First-principles data

## L21 AlNbRu<sub>2</sub>, (110) slab, 8.7 Å slab
optB88-vdW results
average DOS within approximately ±0.2 eV of the Fermi level: 0.572 states/eV per atom